Simulation summary

| compound | space group | theory | volume [Å³/atom] |
|---|---|---|---|
| lanthanum iridium selenide (LaIr4Se8) | R-3m | DFT-r2SCAN | 24 |
| ordered CaAu2In0.5Al1.5 | P-4m2 | DFT-r2SCAN | 21 |
| Ti-Ta-Al compound Ti5TaAl2 | Pbam | DFT-r2SCAN | 17 |
| Sr-Sn-Bi compound SrSn2Bi | P4/mmm | r²SCAN+rVV10 | 29 |
| Ti-Pd-Pt compound TiPd6Pt | P4/mmm | DFT-r2SCAN | 15 |
| Li(NH3)Cl | Cmc21 | r²SCAN+rVV10 | 11 |
| Nd-Mg-Sn compound NdMgSn | I4/mmm | DFT-r2SCAN | 27 |
| Hf-Co-Cu compound Hf6Co5Cu | Immm | DFT-r2SCAN | 16 |
| Sr2CdAsP | Cmc21 | r²SCAN+rVV10 | 28 |
| magnesium palladium telluride (MgPd8Te2) | P-1 | DFT-r2SCAN | 17 |
| Sc2Ti4Ge3C3 | C2/c | DFT-r2SCAN | 14 |
| Ba-Ca-Ag compound BaCa2Ag | Immm | DFT-r2SCAN | 39 |
| copper aluminum fluoride (Cu2AlF6) | Pnnm | r²SCAN+U | 12 |
| V-Pd-Sn compound V6PdSn | Pm-3 | DFT-r2SCAN | 15 |
| Ba2CuHfS5 | Cmc21 | r²SCAN+rVV10 | 24 |
| Au2NbVS4 | P-6m2 | DFT-r2SCAN | 18 |
| Ca2TiRuO6 | P21/c | DFT-r2SCAN | 11 |
| Sc-Ga-Sn compound ScGa2Sn | P4/mmm | DFT-r2SCAN | 19 |
| MgZnIn2F6 | Fm-3m | DFT-r2SCAN | 14 |
| CuZrI6 | C2 | r²SCAN+rVV10 | 38 |
| Pu3Br3F5 | P-62m | r²SCAN+U | 25 |
| Mn7CrO16 | P2/m | r²SCAN+U | 11 |
| Sr4Nb3O10(PO4) | P1 | DFT-r2SCAN | 14 |
| Sc5P4O | I4 | DFT-r2SCAN | 18 |
| Mg-Zn-Al compound Mg17Zn11Al | Cm | DFT-r2SCAN | 18 |
| AlSeCl | C2/m | r²SCAN+rVV10 | 26 |
| sodium thallium actinium oxide (Na3Tl2AcO6) | C2/m | DFT-r2SCAN | 15 |
| Ti4Mo2In3C3 | C2/c | DFT-r2SCAN | 15 |
| rubidium cerium uranium oxide (Rb2CeUO6) | Fm-3m | DFT-r2SCAN | 16 |
| Sr-Ag-Au compound SrAgAu10 | Pmmm | DFT-r2SCAN | 21 |
| half-Heusler NbRuSb | F-43m | DFT-r2SCAN | 19 |
| sodium cerium uranium sulfide (Na3Ce3US8) | R-3m | r²SCAN+rVV10 | 26 |